RbBr3 (Pnma): theory against experiment

### Formation energy
| source | value | notes |
|---|---|---|
| r2SCAN+rVV10 | -1.064 eV/atom | calculated |
| DFT-r2SCAN | -1.065 eV/atom | calculated |
| expt. | -100 kcal/mol, or -1.084 eV/atom | formation enthalpy, 298 K |